Relaxed structures from a DFT study of Mn on B's site at the P core of the 30° Shockley partial in BP (F-43m)

They can include metastable forms and reference structures, such as a clean host or a free molecule. Learned potentials proposed many of the starting structures, and made any amorphous part.

The defect in the dipole's cell (B287MnP288, charge -3, net moment 3 μB), relaxed in r2SCAN:
576
Lattice="17.1489 -15.7539 0.7958 16.2748 15.7539 -0.6512 0 0 12.8304" pbc="T T T"
P 10.009 7.534 -0.251
B 11.88 8.187 -0.16
B 23.002 8.188 -0.209
B 13.828 2.945 -0.063
P 13.778 4.908 -0.111
P 19.34 4.911 -0.091
B 15.629 5.561 -0.09
B 21.177 5.573 -0.134
P 15.612 7.524 -0.1
P 21.161 7.526 -0.143
B 17.463 8.174 -0.096
P 17.47 10.136 -0.071
P 11.895 10.163 -0.139
B 13.769 10.806 -0.078
B 19.317 10.784 -0.091
P 17.549 2.289 -0.025
B 19.382 2.95 -0.048
P 19.348 12.742 -0.037
P 13.814 12.773 -0.012
B 15.683 13.428 0.016
P 10.406 -0.36 0.065
B 10.388 -2.349 0.192
B 21.471 -2.28 0.206
B 8.601 -5.061 0.331
P 8.6 -3.156 0.302
P 23.421 -5.549 0.358
B 25.291 -4.863 0.446
P 25.294 -2.86 0.403
P 6.729 -5.63 0.452
B 4.91 -2.385 0.54
B 27.21 -2.253 0.727
P 5.039 -0.43 0.766
B 3.231 0.298 0.821
P 32.948 -0.337 0.939
B 31.139 0.334 0.975
P 3.399 2.282 0.99
P 27.366 -0.283 1.088
B 5.296 2.931 1.086
P 5.317 4.907 1.118
B 27.603 3.022 1.226
P 27.625 4.963 1.251
B 7.201 5.552 1.257
B 9.075 8.215 1.319
P 7.845 -0.601 1.369
P 9.154 2.233 1.42
P 25.771 2.395 1.406
P 10.971 4.905 1.416
B 23.94 5.608 1.364
P 23.931 7.547 1.367
B 11.009 2.932 1.472
B 22.144 2.968 1.498
P 16.565 4.907 1.524
P 22.11 4.927 1.458
B 12.831 5.564 1.473
B 18.41 5.562 1.513
P 12.819 7.534 1.46
P 18.391 7.522 1.504
B 14.68 8.182 1.5
B 20.237 8.177 1.474
P 14.692 10.149 1.526
P 20.239 10.133 1.493
B 16.551 10.799 1.543
B 9.491 0.281 1.619
B 20.408 0.334 1.635
P 14.771 2.287 1.567
P 20.32 2.298 1.557
B 16.612 2.945 1.568
P 16.591 12.766 1.605
B 18.444 13.42 1.599
P 13.058 -0.34 1.675
P 18.579 -0.328 1.663
P 24.076 -0.274 1.662
B 14.878 0.322 1.659
P 14.97 -13.435 1.757
B 16.827 -12.774 1.757
P 16.873 -10.81 1.809
B 18.736 -10.157 1.833
B 13.191 -10.141 1.849
P 18.751 -8.19 1.849
B 15.041 -7.531 1.836
P 15.024 -5.57 1.819
B 16.87 -4.914 1.813
P 11.3 -2.981 1.806
P 16.826 -2.951 1.763
B 13.125 -2.307 1.758
B 18.669 -2.293 1.764
P 13.196 -8.186 1.86
B 9.511 -7.576 1.945
B 20.613 -7.534 1.892
P 9.504 -5.641 1.936
P 20.604 -5.564 1.869
B 11.331 -4.943 1.856
B 22.465 -4.901 1.927
P 22.432 -2.928 1.858
B 7.699 -2.478 1.872
B 24.284 -2.232 1.917
P 24.359 -8.213 2.027
B 25.763 0.536 1.982
P 26.236 -5.549 2.093
B 5.81 -4.972 2.086
P 5.821 -3.017 2.112
B 28.118 -4.92 2.25
P 28.155 -2.948 2.319
B 30.054 -2.314 2.396
P 2.259 -0.345 2.395
B 0.441 0.325 2.423
P 30.238 -0.334 2.564
B 28.462 0.336 2.637
Mn 6.315 0.132 2.664
P 6.266 2.377 2.741
P 28.516 2.331 2.774
B 8.174 2.93 2.945
P 8.168 4.899 2.902
B 26.704 5.618 2.876
B 24.843 3.117 2.972
P 24.845 5.017 2.964
B 10.025 5.577 2.987
P 10.02 7.553 2.958
B 11.885 8.2 3.049
B 23.008 8.184 2.999
P 11.968 2.278 3.123
P 23.06 2.336 3.106
B 13.817 2.942 3.148
P 13.773 4.907 3.097
P 19.344 4.91 3.117
B 15.626 5.56 3.118
B 21.183 5.573 3.074
P 15.61 7.524 3.108
P 21.165 7.528 3.064
B 17.461 8.175 3.112
P 17.469 10.136 3.135
P 11.898 10.173 3.072
B 13.769 10.811 3.133
B 19.313 10.786 3.116
B 23.092 0.356 3.212
P 17.553 2.29 3.183
B 19.387 2.949 3.159
P 19.337 12.745 3.176
P 13.811 12.777 3.202
B 15.681 13.431 3.23
P 17.734 -13.443 3.348
P 10.288 -0.363 3.289
P 15.81 -0.331 3.277
P 21.307 -0.315 3.274
B 12.104 0.312 3.258
B 17.643 0.326 3.26
B 14.076 -12.763 3.386
B 19.611 -12.786 3.382
P 14.107 -10.802 3.434
P 19.66 -10.818 3.437
B 15.957 -10.15 3.421
P 15.967 -8.187 3.437
B 17.819 -7.533 3.445
P 17.805 -5.568 3.428
B 14.093 -4.917 3.421
P 14.05 -2.956 3.373
P 19.615 -2.948 3.394
B 10.366 -2.331 3.404
B 15.886 -2.296 3.354
B 21.46 -2.279 3.417
B 21.534 -10.169 3.504
P 10.431 -8.197 3.535
P 21.55 -8.194 3.512
B 12.271 -7.534 3.474
P 12.254 -5.579 3.458
B 8.576 -4.984 3.545
B 19.658 -4.912 3.451
P 8.558 -3.041 3.505
B 23.422 -7.539 3.599
P 23.424 -5.551 3.565
P 25.306 -2.873 3.605
P 6.728 -5.621 3.66
B 25.297 -4.87 3.651
B 4.885 -2.348 3.795
B 27.234 -2.265 3.917
B 25.798 0.531 3.869
P 4.824 -0.388 4.131
B 3.091 0.337 4.054
P 27.474 -0.298 4.187
P 32.937 -0.336 4.171
B 31.118 0.332 4.208
P 3.373 2.307 4.19
B 5.281 2.999 4.291
P 5.304 4.943 4.344
B 27.617 3.028 4.403
P 27.629 4.966 4.448
P 25.795 2.39 4.47
B 7.199 5.557 4.464
B 9.074 8.217 4.53
P 9.134 2.248 4.616
P 10.966 4.903 4.624
B 23.939 5.614 4.599
P 23.929 7.556 4.594
P 7.491 -0.467 4.715
B 10.996 2.929 4.686
B 22.141 2.971 4.715
P 16.563 4.907 4.73
P 22.109 4.931 4.674
B 12.827 5.561 4.683
B 18.409 5.562 4.72
P 12.818 7.532 4.667
P 18.391 7.522 4.71
B 14.68 8.181 4.708
B 20.235 8.177 4.68
P 14.693 10.147 4.734
P 20.236 10.133 4.698
P 24.181 -0.269 4.758
B 9.28 0.283 4.837
P 14.765 2.287 4.774
P 20.317 2.299 4.773
B 16.608 2.944 4.774
B 16.552 10.799 4.752
P 16.591 12.765 4.815
B 18.439 13.429 4.81
P 13.027 -0.337 4.883
P 18.57 -0.328 4.886
B 14.859 0.323 4.863
B 20.393 0.333 4.864
P 14.964 -13.436 4.97
B 16.823 -12.776 4.968
P 16.872 -10.81 5.018
B 18.735 -10.155 5.04
B 15.041 -7.529 5.043
P 15.023 -5.569 5.027
B 16.869 -4.914 5.021
P 11.28 -2.969 5.016
P 16.824 -2.951 4.972
B 13.11 -2.303 4.967
B 18.666 -2.293 4.974
B 13.194 -10.138 5.052
P 13.197 -8.184 5.067
P 18.751 -8.188 5.056
B 20.614 -7.532 5.1
P 9.488 -5.604 5.144
P 20.607 -5.561 5.076
B 11.322 -4.93 5.065
B 22.471 -4.896 5.132
P 22.444 -2.92 5.062
B 7.614 -2.372 5.108
B 24.308 -2.225 5.108
P 24.359 -8.21 5.238
B 9.502 -7.552 5.154
P 26.233 -5.546 5.305
B 5.802 -4.973 5.292
P 5.801 -3.026 5.326
B 28.113 -4.915 5.463
P 28.145 -2.939 5.537
B 30.039 -2.308 5.612
P 2.216 -0.334 5.623
B 5.937 0.304 5.638
B 0.422 0.332 5.658
P 30.153 -0.324 5.8
B 28.311 0.359 5.873
P 6.192 2.264 5.882
P 28.471 2.336 5.985
B 8.124 2.865 6.145
P 8.133 4.865 6.11
B 26.711 5.606 6.077
B 24.905 2.962 6.17
P 24.878 4.935 6.165
B 10.007 5.547 6.196
P 10.008 7.536 6.166
B 23.001 8.202 6.207
P 11.959 2.275 6.33
P 23.085 2.316 6.307
P 13.771 4.906 6.305
P 19.34 4.912 6.324
B 15.626 5.56 6.326
B 21.177 5.577 6.281
P 15.612 7.525 6.316
P 21.162 7.533 6.271
B 11.879 8.188 6.256
B 17.465 8.179 6.32
P 17.474 10.144 6.344
P 11.895 10.164 6.277
B 13.768 10.806 6.338
B 19.325 10.799 6.324
B 23.228 0.36 6.392
P 17.547 2.29 6.39
B 13.812 2.939 6.356
B 19.381 2.951 6.367
P 13.812 12.773 6.406
P 19.357 12.766 6.381
B 15.679 13.43 6.435
P 10.211 -0.356 6.486
P 15.796 -0.332 6.481
P 21.38 -0.317 6.46
B 12.056 0.31 6.461
B 17.625 0.325 6.467
P 17.731 -13.438 6.561
B 14.054 -12.77 6.596
B 19.605 -12.773 6.589
P 14.099 -10.806 6.642
P 19.657 -10.808 6.649
B 15.953 -10.152 6.629
P 15.966 -8.188 6.644
P 17.807 -5.568 6.634
B 14.089 -4.918 6.626
P 14.043 -2.955 6.578
P 19.621 -2.945 6.599
B 10.337 -2.318 6.612
B 15.88 -2.297 6.559
B 21.472 -2.28 6.621
B 21.528 -10.143 6.72
P 10.427 -8.2 6.736
P 21.546 -8.18 6.729
B 12.269 -7.536 6.679
B 17.82 -7.533 6.653
P 12.249 -5.579 6.662
B 19.661 -4.911 6.658
P 8.518 -2.988 6.725
B 23.421 -7.535 6.809
P 23.422 -5.548 6.775
B 8.559 -4.947 6.757
P 25.295 -2.86 6.82
P 6.721 -5.609 6.869
B 25.292 -4.863 6.862
B 4.929 -2.336 6.995
B 27.21 -2.253 7.143
P 5.032 -0.353 7.204
B 3.204 0.321 7.217
P 32.929 -0.335 7.37
B 31.126 0.335 7.403
P 3.372 2.301 7.389
P 27.366 -0.284 7.505
B 5.271 2.949 7.476
P 5.309 4.92 7.533
B 27.603 3.021 7.639
P 27.625 4.962 7.661
B 7.194 5.547 7.672
B 9.072 8.211 7.736
P 9.12 2.226 7.831
P 25.771 2.394 7.82
P 10.96 4.892 7.833
B 23.94 5.61 7.776
P 23.93 7.55 7.777
B 10.988 2.918 7.894
B 22.145 2.969 7.911
P 16.563 4.905 7.938
P 22.111 4.928 7.871
B 12.823 5.557 7.89
B 18.408 5.561 7.928
P 12.815 7.529 7.875
P 18.391 7.522 7.918
B 14.679 8.181 7.916
B 20.235 8.176 7.889
P 14.692 10.149 7.942
P 20.237 10.132 7.909
B 20.409 0.334 8.046
P 14.763 2.285 7.98
P 20.321 2.298 7.97
B 16.607 2.942 7.981
B 16.553 10.801 7.959
P 16.594 12.768 8.022
B 18.45 13.426 8.016
P 13.015 -0.34 8.082
P 18.58 -0.328 8.073
P 24.077 -0.274 8.077
B 9.281 0.282 8.09
B 14.851 0.321 8.064
P 14.966 -13.434 8.175
B 16.823 -12.771 8.174
P 16.871 -10.807 8.227
B 18.733 -10.153 8.25
B 15.041 -7.531 8.249
P 15.024 -5.571 8.231
B 16.87 -4.914 8.226
P 11.273 -2.968 8.217
P 16.826 -2.951 8.174
B 13.105 -2.304 8.171
B 18.669 -2.292 8.177
B 13.192 -10.141 8.262
P 13.196 -8.186 8.272
P 18.75 -8.186 8.266
B 20.611 -7.527 8.312
P 9.486 -5.605 8.342
P 20.603 -5.56 8.288
B 11.319 -4.93 8.268
B 22.465 -4.899 8.343
P 22.433 -2.928 8.274
B 24.284 -2.231 8.333
P 24.357 -8.215 8.445
B 9.502 -7.554 8.351
B 7.629 -2.411 8.394
B 25.763 0.535 8.398
P 26.234 -5.552 8.51
B 5.802 -4.978 8.505
P 5.81 -3.032 8.548
B 28.116 -4.922 8.666
P 28.153 -2.95 8.736
P 7.656 -0.525 8.734
B 30.052 -2.314 8.813
P 2.274 -0.339 8.807
B 0.448 0.328 8.845
B 5.938 0.3 8.81
P 30.231 -0.334 8.986
B 28.458 0.337 9.057
P 6.195 2.254 9.084
P 28.515 2.331 9.19
P 8.132 4.86 9.321
B 26.705 5.615 9.281
B 8.127 2.857 9.356
B 24.843 3.116 9.385
P 24.845 5.016 9.376
B 10.005 5.543 9.404
P 10.007 7.534 9.374
B 23.008 8.174 9.411
P 11.965 2.266 9.538
P 23.059 2.335 9.52
P 13.771 4.904 9.512
P 19.344 4.909 9.53
B 15.625 5.559 9.533
B 21.182 5.569 9.487
P 15.611 7.524 9.523
P 21.164 7.523 9.478
B 11.878 8.188 9.465
B 17.464 8.177 9.527
P 11.893 10.165 9.487
B 13.767 10.807 9.548
B 19.324 10.793 9.532
B 23.091 0.356 9.626
P 17.554 2.289 9.595
B 13.815 2.938 9.562
B 19.388 2.948 9.572
P 17.473 10.141 9.551
P 13.81 12.775 9.617
P 19.356 12.758 9.591
B 15.682 13.429 9.644
P 10.263 -0.359 9.718
P 15.814 -0.332 9.676
P 21.306 -0.315 9.687
B 12.1 0.302 9.684
B 17.645 0.325 9.665
P 17.732 -13.441 9.765
B 14.075 -12.762 9.803
B 19.608 -12.784 9.798
P 14.106 -10.801 9.849
B 15.956 -10.149 9.838
P 17.805 -5.568 9.843
B 14.094 -4.919 9.83
P 14.051 -2.957 9.778
P 19.614 -2.947 9.809
B 10.35 -2.333 9.827
B 15.887 -2.297 9.762
B 21.46 -2.278 9.831
P 19.658 -10.817 9.855
B 21.533 -10.17 9.922
P 10.432 -8.201 9.935
P 15.966 -8.186 9.852
P 21.549 -8.193 9.931
B 12.272 -7.536 9.883
B 17.819 -7.532 9.862
P 12.255 -5.581 9.864
B 19.657 -4.909 9.868
B 23.421 -7.54 10.016
P 23.423 -5.552 9.981
B 8.581 -5.003 9.982
P 8.55 -3.067 9.956
P 25.305 -2.874 10.021
P 6.731 -5.636 10.075
B 25.296 -4.871 10.067
B 4.928 -2.347 10.196
B 27.232 -2.266 10.333
B 25.795 0.532 10.286
P 5.012 -0.36 10.376
B 3.204 0.316 10.436
P 27.47 -0.297 10.605
P 32.946 -0.337 10.586
B 31.123 0.332 10.625
P 3.378 2.297 10.603
B 5.28 2.934 10.691
P 5.313 4.909 10.744
B 27.616 3.029 10.817
P 25.794 2.39 10.885
P 27.629 4.967 10.86
B 7.195 5.544 10.881
B 9.071 8.211 10.945
P 9.131 2.218 11.046
P 10.962 4.889 11.04
B 23.939 5.607 11.012
P 23.932 7.545 11.006
B 10.998 2.914 11.1
B 22.14 2.969 11.13
P 16.566 4.906 11.144
P 22.108 4.927 11.088
B 12.826 5.556 11.097
B 18.409 5.56 11.134
P 12.816 7.527 11.082
P 18.39 7.519 11.125
B 14.679 8.178 11.123
B 20.234 8.17 11.094
P 14.693 10.146 11.148
P 20.235 10.122 11.115
P 24.179 -0.268 11.173
P 14.774 2.286 11.184
P 20.317 2.298 11.187
B 16.613 2.944 11.187
B 16.553 10.798 11.166
P 16.595 12.764 11.227
B 18.449 13.421 11.222
P 13.078 -0.341 11.276
P 18.57 -0.329 11.298
B 9.342 0.269 11.332
B 14.891 0.321 11.265
B 20.392 0.333 11.277
P 14.966 -13.435 11.388
B 16.827 -12.776 11.387
P 16.873 -10.81 11.435
P 15.024 -5.57 11.439
B 16.869 -4.914 11.435
P 11.301 -2.983 11.419
P 16.824 -2.951 11.384
B 13.128 -2.308 11.375
B 18.666 -2.292 11.388
B 18.736 -10.159 11.459
B 13.194 -10.138 11.466
P 13.197 -8.185 11.479
P 18.751 -8.189 11.473
B 15.041 -7.53 11.457
B 20.614 -7.532 11.516
P 9.511 -5.659 11.546
P 20.606 -5.56 11.491
B 11.333 -4.947 11.474
B 22.47 -4.895 11.548
P 22.442 -2.92 11.477
B 24.306 -2.224 11.524
B 9.515 -7.588 11.56
B 7.649 -2.484 11.6
P 24.356 -8.217 11.653
P 26.232 -5.55 11.719
B 5.804 -5 11.701
P 5.808 -3.064 11.744
B 28.111 -4.917 11.877
P 7.677 -0.58 11.92
P 28.144 -2.94 11.951
B 30.038 -2.309 12.026
P 2.284 -0.346 12.024
B 5.938 0.264 11.991
B 0.469 0.325 12.051
P 30.154 -0.324 12.213
B 28.311 0.361 12.288
P 6.205 2.229 12.309
P 28.47 2.338 12.401
P 8.135 4.86 12.528
B 26.713 5.598 12.494
B 8.136 2.857 12.567
B 24.904 2.962 12.586
P 24.878 4.933 12.581
B 10.009 5.545 12.61
P 11.985 2.276 12.741
P 23.084 2.315 12.723
B 23.225 0.359 12.808
P 15.808 -0.333 12.895
P 21.377 -0.318 12.876
B 12.184 0.314 12.858
B 17.632 0.325 12.883
P 17.744 -13.443 12.975
B 14.055 -12.769 13.012
B 19.622 -12.79 13.016
B 15.952 -10.152 13.045
P 17.806 -5.568 13.05
B 14.095 -4.921 13.041
P 14.054 -2.959 12.991
P 19.619 -2.945 13.014
B 15.887 -2.297 12.974
P 14.098 -10.805 13.057
P 19.664 -10.821 13.065
B 21.536 -10.167 13.129
P 15.965 -8.187 13.06
P 21.55 -8.193 13.136
B 12.272 -7.542 13.094
B 17.819 -7.533 13.069
P 12.257 -5.586 13.077
B 19.66 -4.91 13.074
P 10.433 -8.214 13.152
B 23.421 -7.537 13.222
